HSE06 on r2SCAN geometries run on amorphous GaZnO_x (Ga/Zn = 5/1), O atom (bonded to 3 Ga; 3.74 Å from the defect) at an O vacancy with two H 2.7 and 4.2 Å away (charge +2; as one H on metal and a hydroxyl; the missing O was bonded to 3 Ga; the metals nearest to the vacant site are Ga at 2.0 Å, Ga at 2.1 Å, Ga at 2.4 Å, Ga at 2.8 Å and Ga at 3.4 Å) (remark: such values missed their lab check; a learned potential made the glass) finished: ¹⁷O C_Q = 6.63 MHz
LAK on r2SCAN geometries run on amorphous In-Ga-Zn oxide (In:Ga:Zn = 1:3:6), O atom (bonded to 1 In, 1 Ga and 1 Zn; 2.71 Å from the defect) at an O vacancy holding two H (charge +2; as one H on metal and a hydroxyl; the missing O was bonded to 3 In and 1 Zn; nearest metals In at 2.2 Å, In at 2.4 Å, Zn at 2.5 Å, In at 3.1 Å and In at 3.2 Å) (remark: such values missed their lab check; a learned potential made the glass) finished: ¹⁷O C_Q = 3.10 MHz
LAK on r2SCAN geometries run on amorphous InGaZnO_x (In/Ga/Zn molar ratio 1/1/2), O atom (bonded to 1 In, 1 Ga and 2 Zn; 3.35 Å from the defect) at an O vacancy (charge +2; the missing O was bonded to 1 Ga and 3 Zn; nearest metals Zn at 2.2 Å, Zn at 2.3 Å, Zn at 2.3 Å, Ga at 2.7 Å and Zn at 3.2 Å) (remark: such values missed their lab check; a learned potential made the glass) finished: ¹⁷O C_Q = 2.56 MHz
LAK on r2SCAN geometries run on amorphous InGaZnO_x (In/Ga/Zn molar ratio 2/1/3), O atom (bonded to 3 In and 1 Zn; 3.37 Å from the defect) at interstitial H (charge -1; as H on metal; nearest metals Zn at 1.7 Å, Ga at 1.8 Å, In at 2.6 Å, Ga at 3.0 Å and Zn at 3.0 Å) (remark: such values missed their lab check; a learned potential made the glass; usually not the lowest form at this charge; the sign means little, as η is near 1) finished: ¹⁷O C_Q = -1.96 MHz
LAK on r2SCAN geometries run on amorphous InGaO_x (In/Ga = 1/1), O atom (bonded to 2 In and 1 Ga; 3.93 Å from the defect) at interstitial H (charge -1; as a hydroxyl; nearest metals In at 2.5 Å, In at 2.5 Å, In at 2.6 Å, In at 2.8 Å and Ga at 3.0 Å) (remark: such values missed their lab check; a learned potential made the glass; metals trap two of the electrons, and in HSE06 such forms are almost never as stable as charge +1; includes a lasting rearrangement of the glass) finished: ¹⁷O C_Q = 4.67 MHz
HSE06 on r2SCAN geometries run on amorphous InGaZnO_x (In/Ga/Zn molar ratio 4/1/1), O atom (bonded to 4 In; 2.88 Å from the defect) at an O vacancy holding one H (charge -1; as H on metal; the missing O was bonded to 3 In; nearest metals In at 2.0 Å, In at 2.1 Å, In at 2.3 Å, In at 3.1 Å and In at 3.3 Å) (remark: such values missed their lab check; a learned potential made the glass; metals trap two of the electrons, and in HSE06 such forms are almost never as stable as charge +1; includes a lasting rearrangement of the glass) finished: ¹⁷O C_Q = 1.87 MHz
HSE06 on r2SCAN geometries run on amorphous In-Ga-Zn oxide (In:Ga:Zn = 3:1:1), O atom (bonded to 2 In and 2 Zn at 2.00 to 2.12 Å), defect-free, quenched sample 7 (remark: such values missed their lab check; a learned potential made the glass) finished: ¹⁷O C_Q = 2.18 MHz
HSE06 on r2SCAN geometries run on amorphous InGaO_x (In/Ga = 3/1), O atom (bonded to 1 In and 2 Ga; 2.91 Å from the defect) at an O vacancy with one H 2.3 Å away (charge -1; as H on metal; the missing O was bonded to 4 In; the metals nearest to the vacant site are Ga at 1.6 Å, In at 2.2 Å, In at 2.3 Å, In at 2.6 Å and In at 3.7 Å) (remark: such values missed their lab check; a learned potential made the glass; it may ionize in a larger cell; metals trap two of the electrons, and in HSE06 such forms are almost never as stable as charge +1) finished: ¹⁷O C_Q = 4.91 MHz
r2SCAN meta-GGA run on amorphous Ga-Zn oxide (Ga:Zn = 2:1), O atom (bonded to 2 Ga and 1 Zn; 3.08 Å from the defect) at interstitial H (charge +1; as a hydroxyl; nearest metals Ga at 2.5 Å, Zn at 2.6 Å, Ga at 3.2 Å, Zn at 3.3 Å and Ga at 3.3 Å) (remark: such values missed their lab check; a learned potential made the glass; includes a lasting rearrangement of the glass) finished: ¹⁷O C_Q = 5.94 MHz, quadrupolar asymmetry = 0.42
LAK on r2SCAN geometries run on amorphous InGaZnO_x (In/Ga/Zn molar ratio 3/2/1), O atom (bonded to 3 In and 1 Ga; 2.51 Å from the defect) at an O vacancy holding one H (charge +1; as H on metal; the missing O was bonded to 2 In, 1 Ga and 1 Zn; nearest metals Ga at 1.8 Å, Zn at 2.1 Å, In at 2.2 Å, In at 2.5 Å and In at 3.4 Å) (remark: such values missed their lab check; a learned potential made the glass) finished: ¹⁷O C_Q = 2.42 MHz
HSE06 on r2SCAN geometries run on amorphous InGaZnO_x (In/Ga/Zn molar ratio 1/4/1), O atom (bonded to 3 Ga; 3.82 Å from the defect) at an O vacancy holding one H (charge +1; as H on metal; the missing O was bonded to 2 Ga and 1 Zn; nearest metals Ga at 1.7 Å, Ga at 2.2 Å, Zn at 2.7 Å, Ga at 2.9 Å and Ga at 3.5 Å) (remark: such values missed their lab check; a learned potential made the glass) finished: ¹⁷O C_Q = 5.95 MHz
r2SCAN meta-GGA run on amorphous InGaZnO_x (In/Ga/Zn molar ratio 10/1/1), O atom (of a hydroxyl; neighbours In at 2.14 Å (which has 5 O), In at 2.20 Å (6 O); H at 0.977 Å; 0.98 Å from the defect) at interstitial H (charge +1; as a hydroxyl; nearest metals In at 2.6 Å, Ga at 2.7 Å, In at 2.7 Å, In at 3.3 Å and In at 3.4 Å) (remark: such values missed their lab check; a learned potential made the glass; includes a lasting rearrangement of the glass) finished: ¹⁷O C_Q = 7.27 MHz, quadrupolar asymmetry = 0.59
r2SCAN meta-GGA run on glassy InGaZnO4, O atom (bonded to 2 In, 1 Ga and 1 Zn; 3.05 Å from the defect) at an O vacancy holding one H (charge -1; as H on metal; the missing O was bonded to 2 Ga and 1 Zn; nearest metals Ga at 1.5 Å, Ga at 1.5 Å, Zn at 2.0 Å, Zn at 3.8 Å and In at 3.8 Å) (remark: such values missed their lab check; a learned potential made the glass; metals trap two of the electrons, and in HSE06 such forms are almost never as stable as charge +1) finished: ¹⁷O C_Q = 2.59 MHz, quadrupolar asymmetry = 0.83
HSE06 on r2SCAN geometries run on amorphous InZnO_x (In/Zn = 2/1), O atom (bonded to 1 In and 2 Zn; 3.79 Å from the defect) at interstitial H (charge -1; as a hydroxyl; nearest metals Zn at 2.5 Å, Zn at 2.6 Å, In at 2.7 Å, In at 2.8 Å and In at 2.9 Å) (remark: such values missed their lab check; a learned potential made the glass; metals trap two of the electrons, and in HSE06 such forms are almost never as stable as charge +1; includes a lasting rearrangement of the glass) finished: ¹⁷O C_Q = -2.61 MHz
LAK on r2SCAN geometries run on amorphous In2O3, O atom (bonded to 4 In; to 3 In without the defect; 2.65 Å from the defect) at interstitial H (charge -1; as a hydroxyl; nearest metals In at 2.6 Å, In at 2.7 Å, In at 2.7 Å, In at 2.9 Å and In at 3.5 Å) (remark: such values missed their lab check; a learned potential made the glass; it may ionize in a larger cell; metals trap two of the electrons, and in HSE06 such forms are almost never as stable as charge +1; includes a lasting rearrangement of the glass) finished: ¹⁷O C_Q = -1.95 MHz
r2SCAN meta-GGA run on amorphous InGaZnO_x (In/Ga/Zn molar ratio 2/3/1), O atom (bonded to 1 In, 1 Ga and 1 Zn at 1.91 to 2.14 Å), defect-free, quenched sample 7 (remark: such values missed their lab check; a learned potential made the glass) finished: ¹⁷O C_Q = 2.98 MHz, quadrupolar asymmetry = 0.52
LAK on r2SCAN geometries run on amorphous In-Zn oxide (In:Zn = 5:1), O atom (neighbours Zn at 1.97 Å (which has 4 O), In at 2.23 Å (5 O), In at 2.27 Å (5 O), In at 2.33 Å (6 O); 2.8 Å from the defect) at interstitial H (charge -1; as H on metal; nearest metals In at 1.7 Å, In at 1.8 Å, In at 2.7 Å, Zn at 3.4 Å and Zn at 3.6 Å) (remark: such values missed their lab check; a learned potential made the glass; usually not the lowest form at this charge; the sign means little, as η is near 1) finished: ¹⁷O C_Q = 1.46 MHz, quadrupolar asymmetry = 0.94
r2SCAN meta-GGA run on amorphous GaZnO_x (Ga/Zn = 1/5), O atom (bonded to 4 Zn; 2.90 Å from the defect) at an O vacancy holding two H (charge 0; as two H on metals; the missing O was bonded to 1 Ga and 3 Zn; nearest metals Ga at 1.8 Å, Zn at 2.0 Å, Zn at 2.7 Å, Zn at 2.8 Å and Zn at 3.1 Å) (remark: such values missed their lab check; a learned potential made the glass) finished: ¹⁷O C_Q = 2.89 MHz, quadrupolar asymmetry = 0.78
HSE06 on r2SCAN geometries run on amorphous InZnO_x (In/Zn = 1/5), O atom (bonded to 1 In and 3 Zn; 2.87 Å from the defect) at an O vacancy (charge +2; the missing O was bonded to 2 In and 2 Zn; nearest metals Zn at 2.0 Å, In at 2.4 Å, Zn at 2.6 Å, In at 2.9 Å and Zn at 3.3 Å) (remark: such values missed their lab check; a learned potential made the glass) finished: ¹⁷O C_Q = -3.28 MHz
r2SCAN meta-GGA run on amorphous InGaZnO_x (In/Ga/Zn molar ratio 5/1/6), O atom (bonded to 1 In and 3 Zn; 3.03 Å from the defect) at an O vacancy holding two H (charge +2; as one H on metal and a hydroxyl; the missing O was bonded to 4 Zn; nearest metals Zn at 1.9 Å, Zn at 1.9 Å, Zn at 2.0 Å, Zn at 2.0 Å and Ga at 3.6 Å) (remark: such values missed their lab check; a learned potential made the glass) finished: ¹⁷O C_Q = 1.84 MHz, quadrupolar asymmetry = 0.64
HSE06 on r2SCAN geometries run on glassy Ga2O3, O atom (bonded to 3 Ga; 3.93 Å from the defect) at an O vacancy (charge 0; the missing O was bonded to 3 Ga; nearest metals Ga at 1.4 Å, Ga at 1.6 Å, Ga at 2.3 Å, Ga at 3.1 Å and Ga at 3.6 Å) (remark: such values missed their lab check; a learned potential made the glass) finished: ¹⁷O C_Q = 5.66 MHz
HSE06 on r2SCAN geometries run on amorphous In-Ga oxide (In:Ga = 2:1), O atom (bonded to 3 In; 3.21 Å from the defect) at an O vacancy holding one H (charge -1; as H on metal; the missing O was bonded to 2 In and 1 Ga; nearest metals In at 1.9 Å, In at 2.0 Å, Ga at 2.8 Å, In at 3.4 Å and In at 3.4 Å) (remark: such values missed their lab check; a learned potential made the glass; it may ionize in a larger cell; metals trap two of the electrons, and in HSE06 such forms are almost never as stable as charge +1; includes a lasting rearrangement of the glass) finished: ¹⁷O C_Q = 3.19 MHz
HSE06 on r2SCAN geometries run on amorphous InGaZnO_x (In/Ga/Zn molar ratio 3/1/2), O atom (bonded to 2 In and 2 Zn; 3.52 Å from the defect) at an O vacancy with one H 4.4 Å away (charge -1; as H on metal; the missing O was bonded to 3 In; the metals nearest to the vacant site are In at 1.5 Å, In at 2.2 Å, Ga at 2.5 Å, In at 2.7 Å and In at 3.5 Å) (remark: such values missed their lab check; a learned potential made the glass; it may ionize in a larger cell; metals trap two of the electrons, and in HSE06 such forms are almost never as stable as charge +1; includes a lasting rearrangement of the glass) finished: ¹⁷O C_Q = 2.79 MHz
r2SCAN meta-GGA run on amorphous InZnO_x (In/Zn = 1/2), O atom (bonded to 2 In and 1 Zn; 2.90 Å from the defect) at an O vacancy with one H 2.4 Å away (charge -1; as H on metal; the missing O was bonded to 2 In and 2 Zn; the metals nearest to the vacant site are In at 1.8 Å, Zn at 2.2 Å, In at 2.4 Å, Zn at 2.4 Å and Zn at 3.5 Å) (remark: such values missed their lab check; a learned potential made the glass; it may ionize in a larger cell; metals trap two of the electrons, and in HSE06 such forms are almost never as stable as charge +1) finished: ¹⁷O C_Q = 6.37 MHz, quadrupolar asymmetry = 0.18